Computed values

## Ge-I, substitutional chlorine
DD-RSH-CAM results
nearest-neighbor Cl-Ge distance (charge state +1): 2.49 angstrom
Cl off-site displacement, q = +1: 0.49 angstrom
nearest-neighbor Cl-Ge distance (charge state 0): 2.53 angstrom
Cl off-site displacement, q = 0: 0.97 angstrom
nearest-neighbor Cl-Ge distance (charge state -1): 2.38 angstrom
Cl off-site displacement, q = -1: 1.44 angstrom